Calculated properties

DFT-PBEsol gives TiTaGe2Si2 [C2] a density of states within about 0.2 eV of the Fermi level of 0.285 states/eV per atom.